First-principles data

Formula, Space group, Theory, Softest optical mode frequency at q = 0 (negative if unstable) [1/cm]
AgLi2P, "Cmcm, No. 63", PBE, -63.38